DFT results

Q: What does r2SCAN+rVV10 with HSE06 band edges give for CaF2 (111)/YPO4 (110), coincidence cell 2?
A: The valence offset (film less substrate) is -2.20 eV and the conduction offset (film less substrate) is -0.576 eV.

Task: estimate the r2SCAN+rVV10 with HSE06 band edges result for KCl (100)/SrSe (100), coincidence cell 2.
Answer: valence offset (film less substrate) -2.48 eV and conduction offset (film less substrate) 1.17 eV

Q: What does r2SCAN+rVV10 with HSE06 band edges give for NaBr (100)/KI (110)?
A: The valence offset (film less substrate) is -0.694 eV and the conduction offset (film less substrate) is -0.0679 eV.

Task: estimate the r2SCAN+rVV10 with HSE06 band edges result for LaOCl (001)/Cu3NbSe4 (100).
Answer: valence offset (film less substrate) -2.49 eV and conduction offset (film less substrate) 0.962 eV

Task: estimate the r2SCAN+rVV10 with HSE06 band edges result for NaCl (100)/CdCN2 (01-12).
Answer: valence offset (film less substrate) -1.88 eV and conduction offset (film less substrate) 1.21 eV

Q: What does r2SCAN+rVV10 with HSE06 band edges give for NaCl (100)/Bi2Al4O9 (010), coincidence cell 3?
A: The valence offset (film less substrate) is -0.138 eV and the conduction offset (film less substrate) is 2.69 eV.

Task: estimate the r2SCAN+rVV10 with HSE06 band edges result for ZnF2 (100)/orthorhombic CaSnO3 (001).
Answer: valence offset (film less substrate) -1.18 eV and conduction offset (film less substrate) 0.762 eV

Q: What does r2SCAN+rVV10 with HSE06 band edges give for SnO2 (101)/RuSb2 (010), coincidence cell 3?
A: The valence offset (film less substrate) is -2.63 eV and the conduction offset (film less substrate) is -0.301 eV.

Q: What does r2SCAN+rVV10 with HSE06 band edges give for BaSnO3 (100)/CaS (100)?
A: The valence offset (film less substrate) is -1.70 eV and the conduction offset (film less substrate) is -2.51 eV.

Q: What does r2SCAN+rVV10 with HSE06 band edges give for RbPrSe2 (10-14)/TiO2 (100) (P4_2/mnm) (remark: 4f levels left out)?
A: The valence offset (film less substrate) is 2.27 eV and the conduction offset (film less substrate) is 1.41 eV.

Task: estimate the r2SCAN+rVV10 with HSE06 band edges result for P63/mmc BN(0001) on P63/m Si3N4(0001), fit 2.
Answer: valence offset (film less substrate) 0.189 eV and conduction offset (film less substrate) -0.0847 eV

Q: What does r2SCAN+rVV10 with HSE06 band edges give for Pca21 PtGeSe(010) on Pnma BaCeO3(010)?
A: The valence offset (film less substrate) is 0.358 eV and the conduction offset (film less substrate) is -2.64 eV.